formula, space group, method, vt (polycrystal) [km s⁻¹], Debye temperature ΘD from the average sound velocity [K]
HgZn2Te3, Imm2, LDA, 1.799, 194.4
Cu4SnSiS6, Cm, PET-OMat-S (machine-learned potential), 2.685, 334.3
Co4Pt4Ni, I4/mmm, PBEsol, 2.592, 370.4
SrAgSbSe3, P21/m, r2SCAN, 1.782, 197.9
CoNiSnSb, Pmma, PBEsol, 2.708, 353.4
ScPd6PbGe, P-6, PET-OMAD-S (machine-learned potential), 1.875, 249.2
MgYScPd3, I4/mmm, r2SCAN, 2.143, 271.6
Co3RuCu2Al6, I4mm, PET-OMat-S (machine-learned potential), 3.489, 498.7
LaY3Sn4, Cm, r2SCAN, 2.336, 252.7
W3SeO12, R-3, SevenNet-l3i5 (machine-learned potential), 3.757, 523.7
MnAg2Au6Cu2, C2/m, MACE-MPA-0 (machine-learned potential), 1.392, 183.0
La4PtAu3Ge8, Cm, PET-MAD-S 1.6 (machine-learned potential), 1.655, 198.2
MnPd4Al5, P4/mmm, PBEsol, 2.917, 407.4
Ca6Cu2PdAu3, Cmmm, r2SCAN, 1.856, 218.3
Sc2AlInN4, Pm, r2SCAN, 3.537, 495.2
CoPdNi4, P4mm, r2SCAN, 3.088, 456.8
CsK3Ac4Cl16, R-3m, PET-MAD-S 1.6 (machine-learned potential), 1.678, 176.5
Ti6TeSe, Pm-3, PET-OMat-S (machine-learned potential), 2.314, 302.6
Ba2SrZn3O6, C2, PBEsol, 2.434, 323.5
Hf3ZrTi2Ni2, I4mm, PET-OMat-S (machine-learned potential), 2.021, 258.8
Sr2Ca2MgIn3, R3m, PET-OMat-S (machine-learned potential), 1.850, 194.0
Li3Ag4Au4, Cm, PET-OMAD-S (machine-learned potential), 1.694, 225.2
BaSrCuAsO, Pm, MACE-MPA-0 (machine-learned potential), 2.324, 270.1
Co6ZnCd2Si3, Cmmm, r2SCAN, 3.331, 484.5
Pd6Te5S, R32, PET-OMAD-S (machine-learned potential), 1.225, 152.2
La4Co2PdAuC2, I4/mmm, HSE06, 2.201, 268.3
Co3Cu2, R-3m, PBEsol, 3.185, 479.5
NbV3Rh4In2, Amm2, PBEsol, 2.528, 342.7
Sc3Cu3SeS5, P31m, r2SCAN, 3.032, 381.0
Rb2Li2Zn2TeS3, C2, MACE-MPA-0 (machine-learned potential), 1.869, 211.3
Cu4Al4Te3SeS4, P1, PET-MAD-S 1.6+D3(BJ) (machine-learned potential), 2.544, 304.8
Y2SSe2, Immm, PBEsol, 2.386, 264.2